Formula; Case; Method; Remark; Gallium-71 quadrupolar coupling C_Q [MHz]
amorphous InGaZnO_x (In/Ga/Zn molar ratio 5/1/3); "Ga atom (bonded to 4 O; 2.65 Å from the defect) at an O vacancy holding one H (charge +1; as H on metal; the missing O was bonded to 2 In and 2 Zn; nearest metals Zn at 1.9 Å, Zn at 2.0 Å, In at 2.2 Å, In at 2.4 Å and Ga at 3.3 Å)"; HSE06 on r²SCAN geometries; "such values missed their lab check; a learned potential made the glass"; 8.7
low-density amorphous InGaZnO4 (5.24 g/cm³); "Ga atom (bonded to 4 O; 2.85 Å from the defect) at an O vacancy with one H 2.8 Å away (charge -1; as H on metal; the missing O was bonded to 2 Ga and 2 Zn; the metals nearest to the vacant site are Ga at 1.5 Å, Ga at 1.6 Å, Zn at 2.5 Å, Zn at 2.8 Å and Ga at 3.6 Å)"; LAK on r²SCAN geometries; "such values missed their lab check; a learned potential made the glass; metals trap two of the electrons, and in HSE06 such forms are almost never as stable as charge +1; the sign means little, as η is near 1"; 15.9